First-principles data

According to DFT (r2SCAN), the point defect B_N in ordered Hf₁.₅Zr₁.₅C₂N (P-3m1) (substitution level 1/6) has an a of 3.292 Å, a c-axis length of 16.12 Å, an average of the 6 shortest interatomic distances from the doping site of 2.359 Å and a lattice volume change on a per-atom basis of 0.963 %.

At the MS-PBEl level, Mg₂TaPd₉ (P4/mmm) shows a mean density of states in a window of roughly ±0.4 eV centred on E_F of 0.699 states/eV per atom.

At the DFT (r2SCAN) level, the neutral point defect V_Te (site 2 of 3) in ordered W₀.₇₅Mo₀.₂₅S₁.₂₅Te₀.₇₅ (Pm) (periodic cell with 24 atoms) shows a theoretical largest spacing between adjacent energy levels near the Fermi level of 0.230 eV and a theoretical gap between the highest occupied and lowest unoccupied levels of 0.000 eV.

According to HSEsol, a 2D form of SnBr₂ (tin(II) bromide) (P-3m1) (4L) has a theoretical band-gap energy of 2.60 eV. In the lab, bulk SnBr2 (Pnma) shows a band gap of 3.4 eV.

According to DFT-PBEsol, Ti₂Ru₃BiSb (Cm) (remark: doubtful: the gap is so narrow that the bands may be inverted) has a hole conductivity effective mass (directional harmonic mean) of 0.625 mₑ.

At the hybrid DFT (HSE06) level, the (11-20) surface of SrRhF6 (R-3m) (3.6 Å film) shows a theoretical band-gap energy of 2.49 eV.

According to DFT-PBEsol, a (100) slab of Fe₂TlSe₂ (I4/mmm) (3.6-Å-thick slab) has a surface energy per unit area of 0.67 J/m^2.

According to hybrid DFT (HSE06), Ge substituting for Si (site 3 of 4) in Ir3RhSi4 (Pm) (1 in 16) has a mean density of states in a window of roughly ±0.4 eV centred on E_F of 0.189 states/eV per atom.

According to r2SCAN+rVV10, Au substituting for Ag in Nb6PtAg (Pm-3) (1 in 4) has a substitution energy of -1.24 eV.

At the DFT (r2SCAN) level, the point defect Mo_Cu in infinite-layer CaCuO₂ (substitution level 1/8) shows an a of 3.890 Å, a c-axis length of 3.164 Å, an average of the 4 shortest interatomic distances from the doping site of 1.877 Å and a lattice volume change on a per-atom basis of 2.951 %.

At the DFT (r2SCAN) level, the neutral point defect Ga_Al (next to 1 P and 3 Sb) in ordered Ga₀.₂Al₀.₈P₀.₄Sb₀.₆ (Imm2) (periodic cell with 30 atoms) shows an average outward displacement of the defect's nearest neighbors of -0.007 Å and a maximum host-atom displacement of 0.013 Å.

At the PBEsol+DMFT level, the point defect Al_Si (next to 9 Ir and 1 Ni) in Ir₃NiSi₂ (Pmc2₁) (substitution level 1/8) shows a largest long-lived d-shell local moment in the paramagnetic state of 0.114 μ_B and a maximum equal-time d-shell moment of 1.007 μ_B.

According to DFT (r2SCAN), a (101) slab of Ca₂MgCu₄ (I4/mcm) (12.0-Å-thick slab) has a mean nearest-neighbor separation of 2.552 Å, an extent of the slab's atomic coordinates along the surface normal of 11.43 Å and a shortest interatomic distance d_min of 2.315 Å.

According to DFT (r2SCAN), the neutral point defect V_Al (next to 8 Al, 3 Ti and 1 W) in TiWAl₆ (C2/m) (periodic cell with 24 atoms) has a mean density of states in a window of roughly ±0.4 eV centred on E_F of 0.370 states/eV per atom.

At the DFT (r2SCAN) level, a (100) slab of MgPd₅Zn₂ (I4/mmm) (4.1-Å-thick slab) shows a mean nearest-neighbor separation of 2.578 Å, an extent of the slab's atomic coordinates along the surface normal of 2.431 Å and a shortest interatomic distance d_min of 2.535 Å.

At the hybrid DFT (HSE06) level, Co4PtNi (P6/mmm) (remark: doubtful: the cells may be in different spin or electronic states, so their differences needn't come from the stated change) shows a magnetic moment of 1.52 μB per atom.

At the DFT (r2SCAN) level, the neutral point defect Sb_Br in Ca₃SbBr₃ (Pm-3m) (vs. pure elements, 28 atoms/cell) shows a ΔE_f of 4.40 eV.

According to DFT-PBEsol, the point defect Te_Se in BiSeO₃Cl (P2₁2₁2₁) (substitution level 1/4) (remark: doubtful: two programs disagree under PBEsol) has a substitution energy of -0.53 eV.

At the hybrid DFT (HSE06) level, a neutral Si vacancy (site 11 of 11) in Sn2GeSi11 (Cm) (42-atom cell, from the pure elements) (remark: doubtful: it includes the strain energy of another functional's geometry) shows a ΔE_f of 3.99 eV.

According to PET-MAD-S 1.6 (machine-learned potential), ordered Hf₀.₂Ti₀.₈C (I4/mmm) has a min. optical phonon freq. at Γ (imag. as negative) of 118.0 cm^-1.

At the DFT (LDA) level, the neutral point defect Cuᵢ in AgIn₅S₄Se₄ (P-42m) (vs. pure elements, 28 atoms/cell) (remark: doubtful: it includes the strain energy of another functional's geometry) shows a ΔE_f of 0.45 eV.

At the PBEsol+D3(BJ) level, ordered Ga₂P₀.₅Sb₀.₅Bi (P-42m) shows a mean density of states in a window of roughly ±0.4 eV centred on E_F of 0.078 states/eV per atom and a mixing energy relative to Ga₄PBi₃ and Ga₄PSb₃ in the P-43m structure of 3.719 meV/atom.

At the DFT (r2SCAN) level, a neutral Cu vacancy in Ti4CuAl (P4/mmm) (24-atom cell) shows an average outward displacement of the defect's nearest neighbors of -0.045 Å and a maximum host-atom displacement of 0.068 Å.

According to DFT (LDA), ordered ZrIBr₀.₅Cl₀.₅ (P1) has a V/N of 26.6 Å3/atom.